Crystal  Symmetry  Method  net spin moment [μB/atom]
Rb2Th4SbO4(AsO4)5  No. 5  r2SCAN meta-GGA  0.00